Simulation summary

Ir(CH2CHCH) adsorbed on Ir(111); rev-vdW-DF2 (remark: this method missed its lab check); formation energy, ΔE_form, using solid Ir, CH4 gas and H2 gas as references 3.65 eV
elementary step CHOH* → CH* + OH* on NiSi(111) with mixed Ni/Si termination; rev-vdW-DF2 (remark: this method missed its lab check); intrinsic activation energy of the surface step, from the adsorbed reactant 0.09 eV
bare Cu(111) slab, reaction [C4H9S]* + Zr(NMe2)4 → NMe2* + [C4H9S]Zr(NMe2)3 (Zr(NMe2)4 = tetrakis(dimethylamido)zirconium) at a full inhibitor layer of butanethiol (bound by BuSH → C4H9S* + ½ H2; 6.1 per nm²), less one molecule per cell,, 1.48 nm² cell; r2SCAN+rVV10 (remark: not checked against measurements; a surface atom is drawn up, over an unknown barrier; the separated products may be too high); net reaction energy with reactants and products at infinite separation 2.29 eV
isolated neutral Y–I atom pair, lowest electronic state found, the interaction energy over the bare nuclei's repulsion; scalar-relativistic r2SCAN (remark: not checked against measurements); screening function at an interatomic distance of 0.35 Å 0.0959; screening function at an interatomic distance of 0.4 Å 0.0752; screening function at an interatomic distance of 0.45 Å 0.0604; screening function at an interatomic distance of 0.5 Å 0.0498; screening function at an interatomic distance of 0.6 Å 0.0348; screening function at an interatomic distance of 0.7 Å 0.0240
silver (#225), zirconium replacing silver at the intrinsic stacking fault on the (111) plane, relative to its site in the bulk; PBEsol on rescaled r2SCAN geometries (VASP) (remark: not checked against measurements); relative energy of the site with local hexagonal stacking at a distance of 1.2 Å from the middle of the fault 0.031 eV; E_seg (cubic stacking, 3.6 Å from the fault midplane) 0.004 eV
a-InGaO (In:Ga = 1:2), O atom (bonded to 2 In and 2 Ga at 1.95 to 2.28 Å), defect-free, quenched sample 2; DFT-r2SCAN (remark: such values missed their lab check; a learned potential made the glass); ¹⁷O C_Q -1.50 MHz; electric-field-gradient (EFG) asymmetry η 0.20
gas-phase reaction TaI5 → TaI4 + I; a collision-limit estimate on ωB97M(2)//PBE0-D3(BJ) with Lindemann falloff (remark: not checked against measurements); lg(k_upper / s⁻¹) at 300 °C, 100 Pa of N2 -0.7
thermal ALD of Ru on Ru(0001) from Ru(cymene)(tmm), then O3, doses: 10 Pa for 2 s then 100 Pa for 10 s, with 5 s purges, cymene: p-cymene, tmm: trimethylenemethane; a mean-field microkinetic model on rev-vdW-DF2 (worse than guessing on published processes) (remark: this model missed its lab check; the model has no sink for the precursor's carbon, so any that stays limits growth; self-limited growth); net growth per cycle (GPC) of Ru at 300 °C 1.4 atoms/nm²; net growth per cycle (GPC) of Ru at 400 °C 1.7 atoms/nm²
amorphous InGaZnO4 (a-InGaZnO4), O atom (bonded to 1 Ga and 2 Zn; to 1 Ga and 3 Zn without the defect; 2.64 Å from the defect) at an O vacancy holding one H (charge +1; as H on metal; the missing O was bonded to 1 In, 1 Ga and 1 Zn; nearest metals Ga at 1.8 Å, Zn at 2.1 Å, In at 2.4 Å, Zn at 3.0 Å and Ga at 3.5 Å); DFT-r2SCAN (remark: not checked against measurements; a learned potential made the glass; includes a lasting rearrangement of the glass; without the cell's charged background, about 0.2 eV higher per unit of positive charge; with the core hole its sign may differ); O 1s XPS binding energy shift (initial-state approximation) referenced to the mean of all O sites in the defect-free film 0.15 eV; O 1s binding energy shift in the initial-state approximation, relative to the same atom without the defect -0.12 eV
Al2O3 (amorphous, 7.2 surface F per nm²), F atom (in a molecule with no bond to the surface; bonded to Cl; one of 2 alike) of intact adsorbed ClF3, coverage 0.90 per nm²; HSE06 ΔSCF on r2SCAN+rVV10 geometries (remark: not checked against measurements; one small patch, and a learned potential made the glass; the surface is metastable, as it has a lower form; partly dissociated, with a bond stretched by over 18%; a bond of the surface opens; less sure, as electrons probably drifted into a level that the hole pulls down); F 1s core-level shift relative to F bonded to Cl in gas-phase ClF3 (heavy-atom neighbor at 1.71 Å) 1.92 eV
gas-phase reaction PH2I → PH + HI; r2SCAN-D4//PBE0-D3(BJ) (remark: not checked against measurements); ΔH_298K for the reaction 234.7 kJ mol⁻¹
Mo(110), with half a layer of O in threefold hollows (2×1), F atom (bonded to 2 Mo of the surface; F-surface Mo 2.08 to 2.20 Å) of reacted NF3 (split into N (on Mo) and 3 × F (on Mo)), coverage 0.89 per nm²; RPBE ΔSCF on r2SCAN+rVV10 geometries (remark: not checked against measurements; other products may be lower); ΔBE(F 1s) vs. F bonded to N in NF3(g) (adsorbate-free surface work function Φ added) -6.22 eV
clean Cu(111) surface versus an a-SiO2 surface with 4.1 OH groups per nm², initial uptake of MoOF4 with no inhibitor, precursor at 10 Pa; transition-state theory on rev-vdW-DF2//r2SCAN+rVV10 (no better than guessing on published processes) (remark: this method missed its lab check on sticking probabilities; first steps on ideal surfaces, not a film's selectivity; one patch of a glass that a learned potential made; the limits are for a further step that takes 1 s or no time; the slab has a lower form; this approach missed its lab check on selectivity; uptake on Cu(111) may be too low); lower bound on the uptake rate on Cu(111) relative to that on SiO2 at 250 °C, as log10 -16.8; lower bound on the uptake rate on Cu(111) relative to that on SiO2 at 400 °C, as log10 -15.6; lower bound on the uptake rate on Cu(111) relative to that on SiO2 at 550 °C, as log10 -14.8; upper end of the range of log10(rate on Cu(111) / rate on SiO2) for uptake at 250 °C -5.8; upper end of the range of log10(rate on Cu(111) / rate on SiO2) for uptake at 400 °C -4.3; upper end of the range of log10(rate on Cu(111) / rate on SiO2) for uptake at 550 °C -3.3
ZrO2 + 9.38 at.% Ba (cation basis), orthorhombic Pbca, antipolar, with 4.69% of O sites empty to balance the dopant charge, stress-free, one quasi-random Zr29Ba3O61 cell; DFT (LDA) (remark: not checked against measurements; the polar phase is strongly distorted); energy relative to the polar orthorhombic Pca2_1 phase -3.0 meV per formula unit
interstitial H near the interface of nitrided SiO2 on the polar faces of 4H-SiC, 1.1 Å into the amorphous SiO2 from interface 1, the Si face, (0001), of 4H-SiC against nitrided SiO2, bonded to 1 C at charge +2, bonded to 1 Si at charge -1; DFT-HSE06 (remark: one site in one model; this method missed its lab check); thermodynamic transition level ε(0/-1) relative to the valence band maximum of amorphous SiO2 4.71 eV; energy from the 0/-1 transition level up to the amorphous SiO2 CBM 2.76 eV
aqueous [MoO(OH)5]²⁻, distorted octahedral, doublet; B3LYP-D4/C-PCM with no outer waters; maximum harmonic frequency ω_max 3816 cm-1
β-silicon nitride (#176), As dopant on a N site, charge +1, spin 1/2, on the N site with 3 Si at a mean 1.73 Å, about C3h symmetry, nucleus: N with 3 Si at 1.77 Å, 2.79 Å from the atom with the most spin, mean of 2 alike; DFT-HSE06 (remark: this charge is never the stable one); ¹⁴N isotropic hyperfine coupling constant 19.3 MHz; dipolar hyperfine coupling T of ¹⁴N (A∥ = A_iso + 2T) 6.06 MHz; e²Qq/h (¹⁴N) -1.83 MHz; EFG asymmetry (Vxx − Vyy)/Vzz 0.00; site spin magnetisation (Voronoi-cell integration) 0.118 electrons; site-projected net spin of s character (PAW sphere) 0.008 electrons
h-BN-like GaN with 12.5% B substitution on the cation sublattice, layers constrained to be planar, stress-free, one quasi-random Ga42B6N48 cell; DFT-r2SCAN (remark: the same calculation in HSE06 missed its lab check); theoretical energy band gap (counting any defect levels) 2.36 eV
V_O in a-In-Ga-O (In:Ga = 1:1), 180-atom sample no. 2; HISS (remark: a learned potential made the glass; not checked against measurements; corrected for the glass's own relaxation); percolation barrier for migration, referenced to the deepest site, charge +2 1.41 eV
a-GaZnO (Ga:Zn = 2:1), O atom (neighbours Ga at 1.80 Å (which has 3 O), Ga at 1.87 Å (4 O), Ga at 2.05 Å (5 O); 5.49 Å from the defect) at an O vacancy holding one H (charge 0; as H on metal; the missing O was bonded to 2 Ga and 1 Zn; nearest metals Zn at 1.6 Å, Ga at 1.9 Å, Ga at 2.2 Å, Zn at 3.3 Å and Zn at 3.6 Å); DFT-r2SCAN (remark: not checked against measurements; a learned potential made the glass; this form is never the stable one in HSE06); oxygen-17 isotropic hyperfine coupling (HFC) -37.9 MHz; ¹⁷O hyperfine principal value (smallest in magnitude) -25.2 MHz; intermediate-magnitude principal value of the ¹⁷O hyperfine tensor -25.5 MHz; principal ¹⁷O hyperfine coupling constant of largest magnitude -62.9 MHz
cubic In2O3 (Ia-3) doped with 1.9×10²¹ cm⁻³ Si (6.25% of the In sites), periodic array of neutral dopants, site beside 6 O, at the undoped r2SCAN lattice, site symmetry -3, no spin-orbit coupling; TASK on r2SCAN geometries (remark: not checked against measurements; another form is close in energy, and other methods may prefer it); theoretical mean energy of the in-gap impurity band above the valence band maximum 0.08 eV; theoretical lower edge of the impurity band (IB) in the bandgap relative to EV 0.00 eV; theoretical highest energy of the in-gap dopant band relative to the VB edge 0.14 eV; electron occupancy of the impurity band in the bandgap 100 %; fraction of the in-gap impurity band localized on Si 0.0 %; in-gap IB weight on the NN atoms of Si 59 %
NbN (P-6m2), Si migration by the vacancy mechanism, on Nb's site, paired with a vacancy of Nb; DFT-r2SCAN (remark: this method missed its lab check); Ea for diffusion at constant cv 1.95 eV
gas-phase reaction Sb(NMe2)3 + H2O → Sb(NMe2)2(OH) + HNMe2; r2SCAN-D4//PBE0-D3(BJ) (remark: not checked against measurements); ΔH_298K for the reaction -31.1 kJ mol⁻¹
amorphous SiCN:H dielectric whose H atomic fraction is 21% (represented by Si46N32C26H28), one NO molecule, at one cell's lowest site, centred 2.27 Å from the nearest atom of the undisturbed glass, closest contact N to H 2.18 Å; PBE0-D3(BJ) on r2SCAN+rVV10 geometries (remark: not checked against measurements; the glass is a bond-switching model; the search can miss sites where the gas takes an electron or reacts; for the intact gas, which may also react with the glass; the gas is partly an ion, which semilocal DFT favours; another electronic state may be lower); ΔE_sol (free gas → dissolved state, negative if exothermic) -0.04 eV